Calculated properties

| Compound | Symmetry | System | Functional | Remark | (0/1−) charge transition level above the VBM [eV] | (0/1−) charge transition level below the CBM [eV] |
|---|---|---|---|---|---|---|
| BeSnAsP | I2₁2₁2₁, no. 24 | Cr incorporated on the Sn sublattice (Cr_Sn) | r2SCAN with HSE06 band edges | further charges may be stable | 0.67 | 0.70 |